Task: estimate the r²SCAN result for Si(In) (site 3 of 3) in In₆AlP₇ (C2) (1/12 substitution).
Answer: substitution energy 1.61 eV

Task: estimate the r²SCAN result for Mg(In) in Ti₂In (Cmcm) (1/12 substitution).
Answer: substitution energy 1.14 eV

Task: estimate the HSE06 result for Sb(Si) in SrRh₂SiGe (Cmme) (1/6 substitution).
Answer: substitution energy 0.57 eV

Task: estimate the HSE06 result for Li substituting for Zn (9-fold site) in Ba2Zn2Al (C2/m) (1 in 12) (remark: doubtful: it relaxed to a cell whose proportions differ from the given one's by over 8%).
Answer: substitution energy 0.37 eV

Task: estimate the PET-OMat-S (machine-learned potential) result for Pb(Ge) in tetragonal MoGe₂ (1/18 substitution).
Answer: substitution energy 2.03 eV

Task: estimate the HSE06 result for In(Al) in VMoMnFeAl (R3m) (1/7 substitution).
Answer: substitution energy 2.17 eV

Task: estimate the r²SCAN+SOC result for Sr substituting for Y in YRuAl11 (C2/m) (1 in 4) (remark: doubtful: it includes the strain energy of another functional's geometry).
Answer: substitution energy 0.70 eV

Task: estimate the PET-OMAD-S (machine-learned potential) result for Si(As) in In₇As₂Sb₅ (C2/m) (1/6 substitution) (remark: doubtful).
Answer: substitution energy 0.95 eV

Q: What does vdW-DF-cx give for Cl substituting for N in BaPdN (P42/mmc) (1 in 8) (remark: doubtful: it includes the strain energy of another functional's geometry)?
A: The substitution energy is -0.50 eV.

Task: estimate the HSE06+D3(BJ) result for Ge(P) (site 2 of 5) in SbP₅ (Cm) (1/30 substitution) (remark: doubtful: it includes the strain energy of another functional's geometry).
Answer: substitution energy -0.09 eV

Task: estimate the PET-OMat-S (machine-learned potential) result for As(Se) (site 6 of 7) in ordered W₀.₇₅Mo₀.₂₅S₀.₂₅Se₁.₇₅ (Pm) (1/14 substitution) (remark: doubtful: it includes the strain energy of another functional's geometry).
Answer: substitution energy 1.11 eV

Q: What does optB88-vdW give for Ge(Al) in CaGa₃Al (I4mm) (1/9 substitution) (remark: doubtful: it includes the strain energy of another functional's geometry)?
A: The substitution energy is 0.34 eV.

Task: estimate the r²SCAN+rVV10 result for Sb(W) in TiW₂NbSe₈ (P6̄m2) (1/8 substitution).
Answer: substitution energy 3.92 eV

Task: estimate the HSE06 result for As(Ge) (5-fold site) in ZrNi₂Ge₃ (I4/mmm) (1/12 substitution).
Answer: substitution energy -0.59 eV

Q: What does LDA give for Cu(Au) in Au₃Ag₃Al₂ (P6̄2m) (1/9 substitution) (remark: doubtful: it includes the strain energy of another functional's geometry)?
A: The substitution energy is 0.49 eV.

Q: What does vdW-DF-cx give for Sb(Se) (3-fold site) in In₂ZrSe₃ (P2₁/m) (1/12 substitution) (remark: doubtful: it includes the strain energy of another functional's geometry)?
A: The substitution energy is 1.73 eV.

Task: estimate the PET-OMat-S (machine-learned potential) result for Ir substituting for Co (14-fold site) in Hf2ZrCo3 (P4/mmm) (1 in 12).
Answer: substitution energy -1.14 eV

Q: What does r²SCAN give for Pt(Ti) (15-fold site) in hexagonal Ti₅Si₃ (1/20 substitution)?
A: The substitution energy is 0.41 eV.

Q: What does r²SCAN+SOC give for Cl(Te) in Sc₆IrTe₂ (P31m) (1/12 substitution) (remark: doubtful: it includes the strain energy of another functional's geometry)?
A: The substitution energy is 0.62 eV.

Task: estimate the PBEsol result for P(B) (site 1 of 2) in Ta₂CrB₆ (P6/mmm) (1/24 substitution).
Answer: substitution energy 4.08 eV

Task: estimate the r²SCAN+rVV10 result for Ti(Hf) in Hf₂NbC₃ (P3̄m1) (1/8 substitution) (remark: doubtful: it includes the strain energy of another functional's geometry).
Answer: substitution energy 0.48 eV

Q: What does TM give for B(C) in PbCO₂Cl (C2/m) (1/8 substitution) (remark: doubtful: it includes the strain energy of another functional's geometry)?
A: The substitution energy is -0.54 eV.

Task: estimate the r²SCAN result for Al substituting for Ge (site 2 of 2) in Ge2Bi2Te5 (R3m) (1 in 8) (remark: doubtful: it includes the strain energy of another functional's geometry).
Answer: substitution energy -0.21 eV

Q: What does MACE-MPA-0 (machine-learned potential) give for Se substituting for As in chalcopyrite ZnSnAs2 (I-42d) (1 in 16)?
A: The substitution energy is -0.33 eV.